First-principles data

## CsKOs2F12 [R-3m]
r²SCAN results
remark: doubtful: two programs disagree under PBEsol
n(193 nm): 1.398

## PdCuSn [P4/nmm]
r²SCAN results
remark: doubtful: two programs disagree under PBEsol
n(193 nm): 1.162

## WMo3 [Fm-3m]
PBEsol results
n(193 nm): 0.919

## AuAgF6 [R-3], Cd substituting for Au, 1 in 4
PBEsol results
n(193 nm): 1.025

## LaPt4Al3 [C2/m]
PBEsol results
remark: doubtful: two programs disagree under PBEsol
n(193 nm): 1.824

## InGaS2 [I4/mcm]
r²SCAN results
n(193 nm): 1.829
absorption index k at 193 nm: 1.760